{"compound": "InGaZnO4 in the amorphous phase", "system": "O atom (of a hydroxyl; neighbours In at 2.09 Å (which has 5 O), Zn at 2.09 Å (4 O), In at 2.27 Å (6 O); H at 1.001 Å; 1.0 Å from the defect) at interstitial H (charge +1; as a hydroxyl; nearest metals In at 2.4 Å, In at 2.7 Å, Zn at 2.8 Å, Ga at 2.8 Å and In at 2.9 Å)", "method": "HSE06 ΔSCF on r2SCAN geometries", "remark": "a learned potential made the glass; without the cell's charged background, about 0.2 eV higher per unit of positive charge", "O 1s binding energy relative to the average for oxygen in the defect-free film [eV]": 1.45}
{"compound": "low-cristobalite SiO2 (101) facet terminated by single silanols at 4.9/nm²", "system": "O atom (bonded to O and Si of the surface) of adsorbed atomic O, coverage 0.61 per nm²", "method": "HSE06 ΔSCF on r2SCAN+rVV10 geometries", "remark": "not checked against measurements; at best metastable, as a reacted form is lower; a bond of the surface opens; less sure, as electrons probably drifted into a level that the hole pulls down", "O 1s core-level shift with respect to O bound to 2 H atoms in gaseous H2O [eV]": -0.90}